DFT results

Formula, Symmetry, Method, Remark, Result
Zn₂CdBe₂Se₅, I4̄m2, PET-OMat-S (machine-learned potential), -, shear modulus (Hill average) 29.24 GPa; Young's modulus (Hill average) 75.29 GPa; elastic constant C11 102.2 GPa; elastic constant C12 25.50 GPa; elastic constant C13 46.37 GPa; elastic constant C33 91.55 GPa
FeMo₄Ti₅, P4/mmm, SevenNet-l3i5 (machine-learned potential), -, shear modulus (Hill average) 48.58 GPa; Young's modulus (Hill average) 135.1 GPa; elastic constant C11 274.2 GPa; elastic constant C12 166.9 GPa; elastic constant C13 170.6 GPa; elastic constant C33 282.2 GPa
Cd4MgS3Te2, Cm, MACE-MPA-0 (machine-learned potential), -, shear modulus (Hill average) 14.42 GPa; Young's modulus (Hill average) 38.93 GPa; Poisson's ratio (Hill average) 0.350; longitudinal speed of sound in a polycrystal 3.673 km/s; transverse speed of sound in a polycrystal 1.764 km/s; elastic Debye temperature 190.9 K
SrCaPb2S4, Imma, MACE-MPA-0 (machine-learned potential), -, shear modulus (Hill average) 30.73 GPa; Young's modulus (Hill average) 76.75 GPa; Poisson's ratio (Hill average) 0.249; longitudinal speed of sound in a polycrystal 4.184 km/s; transverse speed of sound in a polycrystal 2.420 km/s; elastic Debye temperature 268.2 K
Ni₂CuMg₅O₈, P4/mmm, PBEsol, doubtful, shear modulus (Hill average) 102.0 GPa; Young's modulus (Hill average) 255.7 GPa; elastic constant C11 311.7 GPa; elastic constant C12 120.3 GPa; elastic constant C13 105.0 GPa; elastic constant C33 277.1 GPa
Pt₇Co₂, P3̄1m, EAM (force field), -, shear modulus (Hill average) 76.49 GPa; Young's modulus (Hill average) 210.3 GPa; elastic constant C11 397.0 GPa; elastic constant C12 233.6 GPa; elastic constant C13 212.8 GPa; elastic constant C33 404.4 GPa
Mg4Au3Pb, R-3m, PET-OMAD-S (machine-learned potential), -, shear modulus (Hill average) 15.99 GPa; Young's modulus (Hill average) 44.41 GPa; elastic constant C11 107.8 GPa; elastic constant C12 55.98 GPa; elastic constant C13 50.05 GPa; elastic constant C33 80.09 GPa
scandium monoselenide, P6₃/mmc, PET-OMat-S (machine-learned potential), -, shear modulus (Hill average) 41.06 GPa; Young's modulus (Hill average) 105.5 GPa; elastic constant C11 115.5 GPa; elastic constant C12 42.97 GPa; elastic constant C13 75.74 GPa; elastic constant C33 137.7 GPa
BiCuBaS₃, P2₁/m, MACE-MPA-0 (machine-learned potential), -, shear modulus (Hill average) 21.71 GPa; Young's modulus (Hill average) 56.17 GPa; Poisson's ratio (Hill average) 0.294; longitudinal speed of sound in a polycrystal 3.718 km/s; transverse speed of sound in a polycrystal 2.009 km/s; elastic Debye temperature 225.2 K
Ta₂As₂P, Cm, PET-OMat-S (machine-learned potential), -, shear modulus (Hill average) 53.82 GPa; Young's modulus (Hill average) 139.8 GPa; Poisson's ratio (Hill average) 0.298; longitudinal speed of sound in a polycrystal 4.370 km/s; transverse speed of sound in a polycrystal 2.342 km/s; elastic Debye temperature 295.1 K
Al₃CuP₂Se₂, P4̄m2, vdW-DF-cx, -, shear modulus (Hill average) 33.22 GPa; Young's modulus (Hill average) 86.96 GPa; elastic constant C11 131.1 GPa; elastic constant C12 37.52 GPa; elastic constant C13 60.45 GPa
CdZn₄Sc₆Si, Cmmm, PET-MAD-S 1.6 (machine-learned potential), -, shear modulus (Hill average) 42.15 GPa; Young's modulus (Hill average) 106.8 GPa; Poisson's ratio (Hill average) 0.266; longitudinal speed of sound in a polycrystal 5.189 km/s; transverse speed of sound in a polycrystal 2.928 km/s; elastic Debye temperature 364.0 K